{"formula": "C₅H₈F₄N₂O", "sg": "C2/c", "case": "(001)-plane biaxial strain: -0.75%", "xc": "HSE06+BSE", "E_b (lowest direct exciton) [eV]": 3.212, "n at 589 nm including e–h interaction": 1.617}
{"formula": "Sn3Se4", "sg": "C2/m", "case": "-1% biaxial strain in the (001) plane", "xc": "WC", "N(E) within ~0.2 eV of E_F [states/eV per atom]": 0.393}
{"formula": "BaCu₂P₂", "sg": "P4/nmm", "case": "under biaxial strain of +3% in the (001) plane, other dimensions fixed", "xc": "MS-B86bl", "N(E) within ~0.2 eV of E_F [states/eV per atom]": 0.409}
{"formula": "C₂₄H₁₈N₆", "sg": "P1̄", "case": "(010)-plane biaxial strain: +2.4%", "xc": "HSE06+D3", "longest H bond length in the first coordination shell [Å]": 1.093}
{"formula": "RuNi4Al5", "sg": "P4/mmm", "xc": "r²SCAN", "N(E) within ~0.2 eV of E_F [states/eV per atom]": 0.459}
{"formula": "In2Ga2PAsSb2", "sg": "Amm2", "xc": "r²SCAN", "computed bandgap [eV]": 0.00}
{"formula": "rhombohedral BiFeO3", "sg": "R3c", "case": "+2% biaxial strain in the (11-20) plane, other dimensions held", "xc": "HISS", "electron effective mass m* [mₑ]": 1.87}
{"formula": "Pt₉LiAg₂", "sg": "P3̄m1", "case": "(0001)-plane biaxial strain: -1.6%", "xc": "r²SCAN", "(0001) out-of-plane strain [%]": 1.512}